DFT results

r²SCAN+rVV10 gives the reaction SiHCl(g) → SiHCl* (addition to dangling bonds; the Si atom bridges the two sites) at the two atoms of one dimer (bare Ge and bare Ge) on otherwise H-terminated Si(001)-(2×1) (in-plane supercell area 2.36 nm²) a TS bond distance Si-Ge, shorter of the two bonds formed in the reaction of 2.38 Å, a TS bond distance Si-Ge, longer of the two bonds formed in the reaction of 2.96 Å and a lower bound on the imaginary mode frequency at the first-order saddle point of 80 1/cm.

HSE06 + Boltzmann transport with a constant mean free path predicts that divanadium carbide (space group Pbcn) (after r2SCAN structural relaxation, unit cell with a < c < b) (remark: the same calculation in r2SCAN missed its lab check) has a weak-field ordinary Hall coefficient at 295 K with the magnetic field along the a axis of 9.64 ×10⁻¹⁰ m³/C, an ordinary R_H (B ∥ b, B → 0, 295 K) of 2.94 ×10⁻¹⁰ m³/C, an ordinary Hall coefficient R_0 in the low-field limit (T = 295 K, H ∥ c, negative for electrons) of 5.99 ×10⁻¹⁰ m³/C and a direction-averaged ordinary low-field Hall coefficient R_H at 295 K (negative for electrons) of 6.19 ×10⁻¹⁰ m³/C.

LAK on r²SCAN geometries gives an O atom (of a hydroxyl; neighbours Ga at 1.94 Å (which has 4 O), Zn at 2.19 Å (4 O), Zn at 2.21 Å (4 O); H at 0.989 Å; 0.99 Å from the defect) at interstitial H (charge +1; as a hydroxyl; nearest metals Ga at 2.4 Å, Ga at 2.6 Å, Zn at 2.7 Å, Zn at 2.9 Å and In at 3.2 Å) in amorphous InGaZnO4 of low density (4.75 g/cm³) (remark: such values missed their lab check; a learned potential made the glass) a nuclear quadrupole coupling constant C_Q of ¹⁷O of -4.62 MHz and a quadrupolar asymmetry of 0.72.

r²SCAN+rVV10 gives AlCl3 adsorbed on the hydroxylated (010) surface of β-Ga2O3 bearing 5.8 terminal OH/nm² and 5.8 bridging OH/nm² (coverage 0.73 per nm², reacted: split into AlCl2 (on O) and Cl (on Ga), 1 Al-Cl bond opened) (remark: not checked against measurements; counts from the monomer, though the vapour can be largely dimers; other products may be lower) a reactive adsorption energy E_ads vs. gas-phase adsorbate (more negative = stronger binding) of -3.16 eV.

r²SCAN-D4//ωB97X-D3(BJ) gives gas-phase negative ion formation via e⁻ + TeHCl → TeCl + H⁻ (remark: not checked against measurements) a reaction threshold energy from thermochemistry at 0 K of 1.84 eV.

Measurements on Ru (hcp, P63/mmc) find a cohesive energy of 160 kcal/mol (latent heat of sublimation). r²SCAN+rVV10 predicts that ruthenium (space group P6_3/mmc) has a cohesive energy (E_coh) of 6.67 eV per atom.

a collision-limit estimate on PBE0-D3(BJ) predicts that the gas-phase reaction YCp2(NHtBu) → YCp2 + NHtBu (remark: not checked against measurements) has a log10 of the upper limit to the high-pressure-limit rate constant (s⁻¹) at 200 °C of -20.7, a log10 of the upper limit to the high-pressure-limit rate constant (s⁻¹) at 300 °C of -13.5 and a log10 of the upper limit to the high-pressure-limit rate constant (s⁻¹) at 400 °C of -8.5.

r²SCAN+rVV10 predicts that orthorhombic antipolar HfO2 (space group No. 61, Pbca) containing calcium on 9.38% of its cation sites and charge-balancing oxygen vacancies on 4.69% of its O sites (zero pressure, one Hf29Ca3O61 SQS) (remark: not checked against measurements) has a short lattice constant of the pseudocubic cell of 5.048 Å, a median of the three pseudocubic lattice parameters of 5.110 Å and a longest pseudocubic lattice parameter of 5.184 Å.

HSE gives Ca and Ti co-doped wurtzite Al0.75Sc0.25N (8.33% and 8.33% of cation sites, respectively) (zero external stress, random alloy modelled by one Al28Sc12Ti4Ca4N48 SQS, no domain walls) (remark: the same calculation in r2SCAN+rVV10 missed its lab check) a piezoelectric tensor component d33 of 21.3 pm/V, a piezoelectric tensor component d31 of -7.7 pm/V, a piezoelectric tensor component d15 of -2.6 pm/V and an effective thin-film piezoelectric constant d33,f, clamped in plane, along c of 11.67 pm/V.

r²SCAN+rVV10 gives a free-standing Hf0.5Zr0.5O2 slab (parent phase: polar orthorhombic Pca21, orientation: (101), cation layers: 6) (polar c axis, layer-by-layer Hf/Zr ordering, OH⁻ and H⁺ adsorbed on the positive and negative faces respectively, each at 1 per 37 Å²) (remark: not checked against measurements; sensitive to the arrangement of H; the k-mesh can miss a band edge) a depth of the bulk conduction band minimum below the vacuum level of the positive polar face of 1.79 eV and an EA (bulk band edge, negative polar face) of 1.75 eV.

HSE06 on r²SCAN geometries gives an In atom (bonded to 5 O and 1 H; to 6 O without the defect; 2.25 Å from the defect) at an O vacancy holding one H (charge +1; as H on metal; the missing O was bonded to 4 In; nearest metals In at 1.9 Å, In at 2.3 Å, In at 2.3 Å, In at 2.4 Å and In at 3.8 Å) in amorphous In-Ga-Zn oxide (In:Ga:Zn = 5:1:6) (remark: such values missed their lab check, which had only other elements; a learned potential made the glass) a quadrupole coupling constant C_Q of ¹¹⁵In of -371 MHz.

r²SCAN on r²SCAN+rVV10 geometries gives a C atom (in C5H13AlO; bonded to 3 H and Al; one of 2 alike) of reacted AlMe2(OiPr) (turned into C5H13AlFO (with F from the slab, on Si)) on F–Si(100)(2×1) with one Si–F bond per dimer atom (θ = 0.85 nm⁻²) (remark: other products may be lower) a Bader effective charge of carbon in the ground state of -0.78 e, a Bader atomic charge q(C) in the core-hole final state, hole charge counted of -1.35 e and a Bader electrons gained by the adsorbate upon core-hole creation (overestimates the charge transfer) of 0.10.

transition-state theory on optB88-vdW//r²SCAN+rVV10 predicts that the reaction Ru(tmm)(CO)3 → Ru(tmm)(CO)2* + CO* (Ru(tmm)(CO)3 = tricarbonyl(trimethylenemethane)ruthenium) at a full inhibitor layer of pivalic acid (bound by tBuCOOH → C5H9O2* + ½ H2; 3.4 per nm²), less one molecule per cell, on bare Cu(111) (1.48 nm² cell, gas at 10 Pa) (remark: not checked against measurements; an unconfirmed saddle; the inhibitors move aside, over an unknown barrier; the product can fall back, so it assumes a further step that takes 1 s; with estimated vibrations) has a log10(r_net / s⁻¹) per site at 150 °C, competing reactions neglected of -4.3, a log10(r_net / s⁻¹) per site at 250 °C, competing reactions neglected of -6.0 and a log10(r_net / s⁻¹) per site at 350 °C, competing reactions neglected of -7.1.

r²SCAN-D4//PBE0-D3(BJ) gives the gas-phase reaction TaCl5(thf) → TaCl5 + THF (thf: tetrahydrofuran) (remark: not checked against measurements) a bond dissociation enthalpy, ΔH_298 of 96.7 kJ/mol.

r²SCAN+rVV10 gives single Co atom on freestanding 1H-WSe2 monolayer with two adjacent Se vacancies in the top Se layer (relaxed adsorption configuration, approached from below) (remark: this method missed its lab check) a z − z_mid, with z_mid the mid-plane of the sheet of -2.68 Å.

transition-state theory on r²SCAN+rVV10 gives the reaction RuO4 → RuO3* + O* at a full inhibitor layer of benzotriazole (bound by benzotriazole → C6H4N3* + ½ H2; 5.0 per nm²) on TiN (100), bare (1.78 nm² slab cell, gas phase at 10 Pa) (remark: not checked against measurements; from a constrained structure, not a true saddle; the adsorbed precursor is ionized, so this holds only at about one per cell; the top may be a constrained point on the way into the layer; with estimated vibrations) a log10 of the attempt frequency for reaction from the adsorbed state in s⁻¹ at 250 °C of 12.1 and a log k (base 10, k in s⁻¹) for the surface reaction from the adsorbed state at 250 °C of -15.4.

r²SCAN on HSE06 geometries gives a single vacancy (V_Ge) in diamond-cubic germanium (at the measured lattice, charge -3, spin 1/2, about C1 symmetry, nucleus: Ge with 4 Ge at 2.46 to 2.52 Å, 5.63 Å from the atom with the most spin) (remark: probably depends on the cell's size; sensitive to the k-mesh) a spin-up minus spin-down electron count in the atom's Voronoi cell of 0.017 electrons.

TASK on r²SCAN geometries predicts that InP (F-43m) at a substitutional S doping level of 3.1×10²⁰ cm⁻³ (P-site dopant fraction x = 1.56%) (ordered doping with neutral centers, lattice parameters constrained to undoped r2SCAN+rVV10 values, excluding spin-orbit coupling) (remark: the same calculation in HSE06 missed its lab check; the Fermi level is uncertain; the sampled k-points may miss some valleys) has a Fermi energy E_F above the valence-band maximum (VBM) of 2.442 eV and an upward shift of the absorption onset energy of 0.700 eV.

RPBE + a Boltzmann size-effect model gives RhBe (space group Pm-3m) (averaged over orientations, single crystal with fully diffuse surfaces) (remark: not checked against measurements; its bulk resistivity comes from a calculation that missed its lab check) a 295 K resistivity of a square nanowire, 5 nm × 5 nm cross-section of 17.6 μΩ-cm, a 295 K resistivity of a square nanowire, 10 nm × 10 nm cross-section of 12.0 μΩ-cm, a 295 K resistivity of a square nanowire, 20 nm × 20 nm cross-section of 9.18 μΩ-cm and a 295 K resistivity of a square nanowire, 50 nm × 50 nm cross-section of 7.57 μΩ-cm.

ωB97M-V//ωB97X-D3(BJ) predicts that gaseous Zr (name: zirconium atom) (remark: not checked against measurements; an atom's spin-orbit lowering may be too small) has an adiabatic IP of 6.56 eV.

r²SCAN gives H at an interstitial site in amorphous In-Zn oxide (In:Zn = 1:3 at. ratio) (+1 charge state, OH with O bonded to Zn (2.06 Å) and In×2 (2.16/2.30 Å), d(H···O) = 1.56 Å to the next O) (remark: a learned potential made the glass; this method's wavenumbers just missed their lab check) a calculated harmonic O-H stretch frequency of 2653 1/cm, an O-H bond length of 1.019 Å and a Bader charge of H of 0.62 e.

PBEsol on HSE06 geometries gives a regular Si-Si bond with added H (charge -1; 1.6 Å into the Si from the interface; nearest its centre are Si at 1.0 Å, H at 1.2 Å and Si at 1.6 Å) in a stack of SiO2 on (001) silicon (model 2) (remark: atoms' shifts narrowly missed their lab check; one small model of the interface) a Si 2p ΔBE due to the defect (initial state, single atom, r = 1.0 Å from the defect centre) of -0.92 eV, a Si 2p ΔBE due to the defect (initial state, single atom, r = 1.6 Å from the defect centre) of -0.84 eV, an O 1s ΔBE due to the defect (initial state, single atom, r = 2.4 Å from the defect centre) of -0.55 eV, a defect-induced O 1s XPS binding energy shift in the initial-state approximation for the one atom of the lower-valued of 2 types located 2.5 Å from the center of the defect of -0.94 eV, an initial-state O 1s BE shift due to the defect for the atom with the higher of 2 distinct values 2.5 Å from its center of -0.53 eV and a Si 2p ΔBE due to the defect (initial state, single atom, r = 2.6 Å from the defect centre) of -0.50 eV.

HSE06-D3//r²SCAN+rVV10 predicts that AlCl3 at the clean hexagonal La2O3(0001) surface (0.83 intact molecules per nm²) (remark: not checked against measurements; counts from the monomer, though the vapour can be largely dimers) has an E_ads (negative for stable adsorption) of -3.94 eV.

optB88-vdW//rev-vdW-DF2 predicts that H atom transfer from adsorbed SiH3CH3 to the Si-terminated C54-TiSi2(111) surface, leaving SiH2CH3* (remark: not checked against measurements) has a reaction energy for separately adsorbed reactants and products of -0.31 eV.

ωB97X-D3(BJ) predicts that the entrance-channel complex of the gas-phase Ir(CH2CHCH2)(CO)3 + AlCl3 → IrCl(CO)3 + Al(CH2CHCH2)Cl2 exchange reaction (spin singlet) has a S − S(separated reactants) at 298 K and 1 bar of -186.3 J/(mol K), an Ir–Al distance for the extra bond between the two reactants of 2.62 Å, a Mayer bond order of the additional Ir–Al bond between the two reactants of 0.36 and a Hirshfeld fragment charge (first reactant) of 0.48 e.

HSE06 on r²SCAN+rVV10 geometries predicts that rock-salt Al0.75Sc0.25N co-doped with 4.17 at.% Ca and 4.17 at.% Zr (cation basis) (zero pressure, one Al32Sc12Zr2Ca2N48 SQS) (remark: the same calculation in r2SCAN+rVV10 missed its lab check) has an E − E_wz of 154.4 meV per formula unit.

RPBE//rev-vdW-DF2 gives the surface reaction WBr5(ads) + Zn(ads) → WBr4(ads) + ZnBr(ads) on W(110) (remark: only an estimate, as no saddle converged) a transition-state energy relative to the separately adsorbed reactants of 0.27 eV.

scalar-relativistic PBE0 gives an isolated neutral Zn–Os atom pair (lowest electronic state found, relative to the separated-atom limit) (remark: not checked against measurements; lacks spin-orbit coupling, which matters here) a V(r = 1 Å) of 164.2 eV, a V(r = 1.1 Å) of 102.6 eV, a V(r = 1.2 Å) of 64.96 eV, a V(r = 1.3 Å) of 41.78 eV, a V(r = 1.4 Å) of 27.31 eV and a V(r = 1.5 Å) of 17.49 eV.

r²SCAN predicts that an In atom (bonded to 6 O at 2.05 to 2.31 Å) in a-InGaZnO (In:Ga:Zn = 2:1:2) (undefected host, quenched structure no. 1) (remark: such values missed their lab check, which had only other elements; a learned potential made the glass) has a quadrupole coupling constant C_Q of ¹¹⁵In of 176 MHz and a quadrupolar asymmetry of 0.63.

r²SCAN predicts that an extra Cu atom in hydrogenated amorphous silicon carbonitride (SiCN:H) with 21% H (charge 0, mean over cells' lowest sites) (remark: not checked against measurements; the glass is a bond-switching model; charge or spin leaves the guest in some cells; the guest binds to a flaw of the glass in some cells; the glass settled further in some cells) has a solution energy relative to bulk Cu of 0.74 eV and a solution energy relative to a free copper atom of -3.16 eV.

RPBE//rev-vdW-DF2 predicts that the splitting of surface-bound CH3OH into surface-bound CH3O and one H adatom on Mo(110) with C6H5C2H5 preadsorbed at an areal density of 1.7 nm⁻² (1.75 nm² cell, PhEt: ethylbenzene) (remark: the search may have missed a lower arrangement of the layer) has an activation energy of the reverse reaction from the separately adsorbed products of 1.68 eV.

r²SCAN+rVV10 gives the reaction Si-C + HF → Si-F + H-C of one molecule with one Si-C bond in OSG (SiCOH) with a Si-CH2-Si to Si-O-Si ratio of 1:3 (Si32C16O48H32 cell) (at one 1.86 Å bond picked for a low transition state, with the attacked Si bonded to 2 O and 2 C, and the leaving C to 2 H and 2 Si at angles of 105°, 106° and 126° to the bond, before the molecule comes) (remark: the glass is a bond-switching model) a q_Bader(attacked Si) of 3.04 e and a leaving C Bader charge of -1.46 e.